When SnSiO3(SeO4) (P1) is calculated with r²SCANh, the net magnetic moment μ is 0.00 μB per atom. When Rh2P (Fm-3m) is calculated with r2SCAN, the net magnetic moment μ is 0.00 μB per atom.